[PET-OMat-S+D3(BJ) (machine-learned potential)] Al₅N₂P₂As (Imm2, no. 44): volume = 15.9 Å³ per atom
[PBEsol] AuYO₂ (P6₃/mmc, no. 194): volume = 13.9 Å³ per atom